According to HSE, a Si dangling bond (backed by three Si, a centre of the Pb family) near the interface of interface between Si<sub>2</sub>N<sub>2</sub>O and Si(001) (at a depth of 0.9 Å in the Si from interface 1) (remark: one site in one model) has a net spin moment (charge state 0) of 1 μB, a length of the Si atom's shortest bond, to Si (charge state 0) of 2.343 Å, an intrinsic atomic orbital (IAO) charge of the Si atom (charge state 0) of -0.06 e and a largest Hirshfeld spin of one atom, on Si (charge state 0) of 0.55 μB. At the HSE level, oxygen vacancy in amorphous InGaZnO<sub>4</sub> (site-averaged (7 sites), O site coordinated by 2 Ga + 1 Zn, E<sub>F</sub> = E<sub>CBM</sub>, reference ½O<sub>2</sub>) (remark: a learned potential made the glass; not checked against measurements; some of its traps are shallow in r2SCAN, and may ionise in a larger cell) shows a formation energy (charge 0) of 3.65 eV. According to HSE, Sb on Si's site in α-quartz SiO2 (space group P3221) (charge 0, spin 1/2, about C1 symmetry, nucleus: O with 1 Si at 1.62 Å and 1 Sb at 1.97 Å, 1.97 Å from the atom with the most spin) has a net p spin on the atom (in its PAW sphere) of 0.201 electrons. According to ωB97M-V/SMD//B3LYP-D4, the aqueous cleavage of the Zn-O bond of Zn(OH)(H2O)2-OSn(OH)3 (a cluster model of an oxide of In, Ga, Zn or Sn, such as IGZO or ITO) by HF with H3O⁺ (route starting with metal binding of the new group, in 1 M pre-associated etchant with 3 extra explicit solvent waters) (remark: this method missed its lab check; the change with temperature is unreliable; the metal has fewer neighbors than in many solids, so may react far more easily than its film; the metal may hold too few waters; ωB97M-V's barriers on metals are below measured ones; forms with a further bridge, which can be much lower, were left out) has a Gibbs energy barrier at 80 °C (largest rise from the reactants or any minimum reached first) of 17.4 kJ/mol and a log10 of the Eyring rate per bond in s⁻¹ (80 °C, 1 mol/L of preassociated etchant) of 10.3. According to harmonic transition-state theory on optB88-vdW//rev-vdW-DF2, the reaction Ru(PhEt)(chd)* → Ru(cyclo[CH2CHCHCHCHCH])(PhEt)* + H* on Ru(0001) precovered with 0.6 PhEt per nm² (1.59 nm² cell, PhEt: ethylbenzene, chd: 1,3-cyclohexadiene) (remark: the same calculation in rev-vdW-DF2 missed its lab check on clean surfaces' barriers; any barrier to entering the layer is left out; may be too fast, as any rise to the separated fragments isn't counted) has a log10 of the reaction probability per collision from the gas (300 °C, if the layer doesn't block it) of 0.0. According to PBEsol ΔSCF on r²SCAN geometries, a Ta atom (bonded to 1 O at 2.19 Å and 5 C at 2.20 to 2.30 Å; in the electrode's outer plane) in a stack of TaC–monoclinic HfO<sub>2</sub>–TaC junction with all three layers (001)-oriented (remark: atoms' shifts narrowly missed their lab check; one small model of the interface) has a difference of the Ta 4f binding energy from that of gaseous TaF5 (the solid's counted from the Fermi level, and the gas's from the vacuum level) of -11.46 eV, a core-level Ta 4f binding-energy shift (relative to the mean line inside the electrode) of 0.14 eV, an initial-state part of the Ta 4f shift (relative to the mean line inside the electrode) of 0.17 eV and a final-state (screening) part of the Ta 4f shift (relative to the mean line inside the electrode) of -0.03 eV. According to GGA-PBEsol, w-Al<sub>0.75</sub>Sc<sub>0.25</sub>N with 6.25% Si and 2.08% compensating vacancies on the cation sublattice ((0001) film, biaxial strain ε = -1%, one quasi-random cation arrangement in an Al<sub>32</sub>Sc<sub>12</sub>Si<sub>3</sub>N<sub>48</sub> cell) (remark: the same calculation in r2SCAN+rVV10 missed its lab check) has an electromechanical coupling kt² of 13.5 %. At the optB88-vdW//r²SCAN+rVV10 level, the reaction [C4H7O2]* + HfCl4 → Cl* + [C4H7O2]HfCl3 at a full inhibitor layer of butanoic acid (bound by nPrCOOH + NH2* → C4H7O2* + NH3; 4.3 per nm²) on amorphous Si<sub>3</sub>N<sub>4</sub> with surface densities of 4.3 NH<sub>2</sub> and 4.3 NH per nm² (1.16 nm² surface unit cell) (remark: not checked against measurements; its edge-sharing tetrahedra may be unusually reactive; one patch of a glass that a learned potential made; the slab has a lower form) shows a reaction energy (from the separated reactants to the adsorbed products) of 0.49 eV.